a CoMnGe(10$\bar{1}$2) slab [P6$_{3}$mc] was studied in r2SCAN (remark: on the first side of (10−12), N next to Co and Mn, H to Co), where its E$_{a}$(NH$_{3}$(g) dissociative adsorption, r2SCAN) equals 0.11 eV, its E$_{a}$(NH$_{3}$* dissociation, r2SCAN) equals 0.96 eV and its r2SCAN TS energy for NH$_{3}$ dissociation relative to the gas-phase molecule and clean surface equals 0.112 eV. MnHf$_{48}$Mg$_{15}$N$_{16}$ [Fmm2] was studied in r2SCAN, where its volumetric mass density equals 10.82 g/cm^3, its energy relative to the most stable decomposition products equals 97 meV atom⁻¹, its cohesive energy equals 5.88 eV atom⁻¹ and its total DOS at the Fermi energy equals 0.52 per eV per atom. MgLiKTe$_{2}$ [P3m1] was studied in r2SCAN, where its magnetic moment equals 0.00 μ_B/atom. Within the study of adsorption in HSE06+D4 (starting from r2SCAN's structures), the (0001) surface of Cu5Al [P-62m] is found to have an E$_{ads}$(S) from HSE06+D4 of -1.55 eV. Within r2SCAN, at 0 K, by one route, Bi$_{2}$Y$_{2}$O$_{7}$ [P2$_{1}$] is found to have a P$_{s}$ of 21.4 μC/cm². Sn$_{3}$PdO$_{8}$ [R$\bar{3}$m] was studied in r2SCAN+U+rVV10, where its K$_{0}$ equals 90 GPa. Within r2SCAN, AlCaNaSi$_{2}$O$_{7}$ [Cmm2] is found to have a K$_{0}$ of 90 GPa. TaPd6In [P4/mmm] was studied in r2SCAN, where its K$_{0}$ equals 187 GPa. Within r2SCANh, AuCu$_{15}$Ba$_{16}$O$_{24}$ [Cm] is found to have a ΔH$_{f}$ of -1.85 eV atom⁻¹. Nb5Al [Cmmm] was studied in r2SCAN, where its magnetic moment equals 0.00 μ_B/atom. Within r2SCAN+rVV10, Zn$_{3}$CuCa [Cmcm] is found to have a volumetric mass density of 5.64 g/cm^3, a cohesive energy of 2.47 eV atom⁻¹ and a total DOS at the Fermi energy of 0.442 per eV per atom. Measurements on PdCu3 (Fm-3m) find a band gap of 0 eV (a metal, no gap). one-dimensional long-period superstructure PdCu3 [P4/mmm] was studied in r2SCAN-L, where its computed E$_{g}$ equals 0.00 eV. Within HSEsol, TaSc$_{4}$Cs$_{4}$P$_{7}$S$_{28}$ [P1] is found to have a magnetic moment of 0.00 μ_B/atom. Within r2SCAN, Y$_{3}$Ca [P6$_{3}$/mmc] is found to have a K$_{0}$ of 34 GPa. orthorhombic perovskite lanthanum scandate was studied in an estimate of Ce³⁺'s light (r2SCAN+U ΔSCF and a learned potential's force constants), where its predicted Stokes shift ΔS of the Ce³⁺ activator equals 0.54 eV and its estimated PL linewidth of each Ce(III) doublet component at T = 300 K equals 291 meV. Within r2SCAN, AcGaO3 [Pm-3m] is found to have a ΔH$_{f}$ of -2.96 eV atom⁻¹.